First-principles data

According to PBEsol, Co9AgCu2 (space group No. 2) has a lattice constant a of 4.340 Å, a lattice constant b of 6.641 Å, a lattice constant c of 9.668 Å, a density of 9.537 g/cm³, a mean distance to the nearest neighbour of 2.431 Å and a shortest distance from Ag to its first shell of neighbours of 2.537 Å.

At the HSE06 level, RbTe (space group No. 189) shows a lattice constant a of 10.05 Å, a lattice constant c of 6.658 Å, a density of 3.648 g/cm³, a mean distance to the nearest neighbour of 3.258 Å, a shortest distance from Rb to its first shell of neighbours of 3.697 Å and a longest distance from Rb to its first shell of neighbours of 3.809 Å.

At the rev-vdW-DF2 level, GeSb2SeTe3 (space group No. 6) (-3% biaxial strain in the (001) plane) shows a lattice constant a of 7.066 Å, a lattice constant b of 4.093 Å, a lattice constant c of 14.31 Å, a density of 6.337 g/cm³, a mean distance to the nearest neighbour of 2.898 Å and a shortest distance from Sb to its first shell of neighbours of 2.941 Å.

At the PBEsol level, CuZrF6 (copper(II) hexafluorozirconate) (space group No. 87) (remark: doubtful: the cells may differ in a second way, such as a distortion that only some of them made, so their differences needn't come from the stated change) shows a lattice constant a of 5.657 Å, a lattice constant c of 8.018 Å and a mean distance to the nearest neighbour of 2.000 Å.

According to HSE06, K2HfHF5 (space group No. 38) has a lattice constant a of 3.365 Å, a lattice constant b of 11.18 Å, a lattice constant c of 6.477 Å, a density of 4.806 g/cm³, a mean distance to the nearest neighbour of 2.219 Å and a longest distance from F to its first shell of neighbours of 2.607 Å.

At the r2SCAN level, CaVCrB6 (space group Imm2) (+1.6% biaxial strain in the (001) plane) shows a lattice constant a of 3.102 Å, a lattice constant b of 6.793 Å, a lattice constant c of 8.208 Å, a density of 3.991 g/cm³, a mean distance to the nearest neighbour of 1.969 Å and a shortest distance from V to its first shell of neighbours of 2.172 Å.

In the lab, Sr4In2N (I41/amd) shows a = 5.24, c = 30.67 Å (tetragonal) and a density of 4.69 g/cm³ (tetragonal, calculated from X-ray cell). According to r2SCAN, Sr4In2N (space group I41/amd) has a lattice constant a of 5.247 Å, a lattice constant c of 30.66 Å, a density of 4.675 g/cm³ and a mean distance to the nearest neighbour of 2.782 Å.

At the HSE06 level, Be3Zn3S4Te2 (space group P3m1) (-1.5% biaxial strain in the (0001) plane) shows a lattice constant a of 3.765 Å, a lattice constant c of 18.88 Å, a density of 4.346 g/cm³, a mean distance to the nearest neighbour of 2.239 Å, a shortest distance from Zn to its first shell of neighbours of 2.327 Å and a longest distance from Zn to its first shell of neighbours of 2.634 Å.

At the r2SCAN level, LaYNi2Ge4 (space group No. 38) (+1.5% biaxial strain in the (001) plane) shows a lattice constant a of 4.237 Å, a lattice constant b of 4.281 Å, a lattice constant c of 16.52 Å, a density of 7.046 g/cm³, a mean distance to the nearest neighbour of 2.545 Å and a shortest distance from La to its first shell of neighbours of 3.196 Å.

At the r2SCAN level, TaNb5N6 (space group No. 38) shows a lattice constant a of 5.758 Å, a lattice constant b of 2.951 Å, a lattice constant c of 15.33 Å, a density of 9.300 g/cm³ and a mean distance to the nearest neighbour of 2.225 Å.

At the PBEsol level, MnAl2 (space group P4/mmm) shows a lattice constant a of 4.205 Å, a lattice constant c of 2.645 Å, a density of 3.867 g/cm³ and a mean distance to the nearest neighbour of 2.484 Å.

According to PBEsol, MnNi7 (space group No. 225) (at 4 GPa) has a lattice constant a of 6.938 Å, a density of 9.266 g/cm³, a mean distance to the nearest neighbour of 2.453 Å, a shortest distance from Mn to its first shell of neighbours of 2.453 Å, a longest distance from Mn to its first shell of neighbours of 2.453 Å and a change in volume of -1.740 %.